compound & symmetry & case & theory & remark & E_form [eV/atom] \\
\hline
Fe3GaC & Pm-3m & spins ferromagnetic & GGA-PBEsol & doubtful: it includes the strain energy of another functional's geometry & -0.11 \\
Al2FeO4F & P1, triclinic & - & PBE+U & - & -2.75 \\
NbTa2HfC4 & Pmm2, orthorhombic & - & MS2 & doubtful: it includes the strain energy of another functional's geometry & -0.68 \\
ordered Mg0.25Cd0.5Zn0.25Te & Cm, monoclinic & - & MACE-MPA-0+D3(BJ) (machine-learned potential) & - & -0.46 \\
MnNiAs2O6 & C2/c & - & PBE+U & - & -1.55 \\
NbMoSe2Te2 & Pm & - & GGA-PBE & doubtful: it includes the strain energy of another functional's geometry & -0.51 \\
SrGe2O5 & P-1 & - & LDA & doubtful: it includes the strain energy of another functional's geometry & -2.42 \\
WSSe & R3m & - & LDA & - & -0.81 \\